Relaxed structures from a DFT study of the gas-phase protolysis NiClI + HI → NiI2 + HCl

They can include metastable forms and fragments. Learned potentials proposed many of the starting structures.

The products' complex (1 Cl, 1 H, 2 I and 1 Ni atoms, triplet), relaxed in ωB97X-D3(BJ):
5
pbc="F F F"
Ni -0.522 -0.092 -0.67
Cl 1.055 0.866 0.899
I -0.756 -2.267 0.409
I -0.861 1.705 -2.246
H 1.083 -0.212 1.609

The reactants' complex (1 Cl, 1 H, 2 I and 1 Ni atoms, triplet), relaxed in ωB97X-D3(BJ):
5
pbc="F F F"
Ni -0.778 -0.401 -0.446
Cl -1.566 -0.658 1.505
I -0.538 -0.443 -2.862
I 1.519 0.735 0.099
H 1.363 0.766 1.704
